First-principles data

Compound & System & Functional & Remark & Energy of the conduction-band valley at fractional position 0.21 along the Γ→Z line relative to the conduction-band minimum, undoped host [eV] & Change on doping of the conduction-band valley energy at 0.21 from Γ to Z relative to E$_{C}$ [eV] & Energy of the R conduction valley above the CBM, undoped host [eV] & Doping-induced change in the energy of the R-point electron valley above the conduction band edge [eV] \\
\hline
InAlP2 (P-4m2) with Cd on 3.12% of the In sites (3.4×10²⁰ cm⁻³) & ordered alloy, periodic array of neutral dopants, at the undoped r2SCAN lattice, no spin-orbit coupling & r²SCAN & not checked against measurements & 0.133 & 0.000 & 0.264 & 0.000 \\